DFT results

gaseous CoOBr⁻, quartet, anion of: bromooxocobalt / ωB97X-D3(BJ) / zero-point vibrational energy 0.085 eV
gaseous YCl2Br⁺, doublet, cation of: bromodichloroyttrium / ωB97X-D3(BJ) / zero-point vibrational energy 0.079 eV
gaseous CH3⁻, singlet, anion of: methyl radical / ωB97X-D3(BJ) / zero-point vibrational energy 0.783 eV
gaseous allyl, name: allyl radical / ωB97X-D3(BJ) / zero-point vibrational energy 1.809 eV / lowest normal-mode frequency (harmonic) 432 cm^-1 / max. harmonic vib. freq. 3268 cm^-1
gaseous AsH2(NEtMe)⁺, doublet, cation of: (ethylmethylamino)arsine / ωB97X-D3(BJ) (remark: the ion is at best metastable) / zero-point vibrational energy 3.453 eV
gaseous YH2⁺, singlet, cation of: yttrium dihydride / ωB97X-D3(BJ) / zero-point vibrational energy 0.242 eV
gaseous Ti(NH2)3⁺, singlet, cation of: triamidotitanium / ωB97X-D3(BJ) / zero-point vibrational energy 2.060 eV
gaseous Mn(MeCp)(CO)3⁻, doublet, anion of: tricarbonyl(methylcyclopentadienyl)manganese / ωB97X-D3(BJ) (remark: a structure keeps a stray imaginary mode; the ion is at best metastable) / zero-point vibrational energy 3.746 eV
gaseous MnI(CO)⁺, sextet, cation of: carbonyliodomanganese / ωB97X-D3(BJ) / zero-point vibrational energy 0.216 eV / lowest normal-mode frequency (harmonic) 30 cm^-1 / max. harmonic vib. freq. 2364 cm^-1
gaseous AlMe2(Me-amd), name: (N,N'-dimethylacetamidinato)dimethylaluminium / ωB97X-D3(BJ) / zero-point vibrational energy 5.554 eV
gaseous Mg(thd)⁻, singlet, anion of: (2,2,6,6-tetramethyl-3,5-heptanedionato)magnesium / ωB97X-D3(BJ) / zero-point vibrational energy 7.699 eV
gaseous TaH2Cl⁻, quartet, anion of: chlorodihydridotantalum / ωB97X-D3(BJ) (remark: a ground state's spin is unsure) / zero-point vibrational energy 0.279 eV
gaseous Ta(NtBu)(NEt2)2⁺, singlet, rearranged, cation of: (tert-butylimido)bis(diethylamido)tantalum / ωB97X-D3(BJ) / zero-point vibrational energy 11.102 eV
gaseous HCNH, name: iminomethyl radical / ωB97X-D3(BJ) / zero-point vibrational energy 0.709 eV
gaseous GeF2(OH)2⁺, doublet, cation of: difluorodihydroxygermane / ωB97X-D3(BJ) / zero-point vibrational energy 0.828 eV / lowest normal-mode frequency (harmonic) 34 cm^-1 / max. harmonic vib. freq. 3789 cm^-1
gaseous TeF⁻, singlet, anion of: tellurium monofluoride / ωB97X-D3(BJ) / zero-point vibrational energy 0.032 eV / harm. freq. 511 cm^-1
gaseous Te(tBu)⁻, singlet, anion of: (tert-butyl)tellurium / ωB97X-D3(BJ) / zero-point vibrational energy 3.292 eV
gaseous Ag(PF3)⁺, singlet, cation of: (trifluorophosphine)silver / ωB97X-D3(BJ) / zero-point vibrational energy 0.286 eV / lowest normal-mode frequency (harmonic) 125 cm^-1 / max. harmonic vib. freq. 1007 cm^-1
gaseous TiMeCl3⁻, doublet, anion of: trichloro(methyl)titanium / ωB97X-D3(BJ) / zero-point vibrational energy 1.024 eV / lowest normal-mode frequency (harmonic) 39 cm^-1 / max. harmonic vib. freq. 3102 cm^-1
gaseous SeHMe⁻, doublet, in loosely held pieces, anion of: hydrido(methyl)selenium / ωB97X-D3(BJ) (remark: the ion is at best metastable) / zero-point vibrational energy 1.010 eV / lowest normal-mode frequency (harmonic) 50 cm^-1 / max. harmonic vib. freq. 3313 cm^-1
gaseous SiCl2(OH)⁻, singlet, anion of: dichloro(hydroxo)silicon / ωB97X-D3(BJ) / zero-point vibrational energy 0.449 eV / lowest normal-mode frequency (harmonic) 159 cm^-1 / max. harmonic vib. freq. 3862 cm^-1
gaseous TiCp(OMe)⁺, doublet, cation of: (cyclopentadienyl)(methoxo)titanium / ωB97X-D3(BJ) / zero-point vibrational energy 3.446 eV
gaseous CHBr2⁻, singlet, anion of: dibromomethyl radical / ωB97X-D3(BJ) / zero-point vibrational energy 0.388 eV
gaseous PbO2⁻, doublet, anion of: lead dioxide / ωB97X-D3(BJ) / zero-point vibrational energy 0.074 eV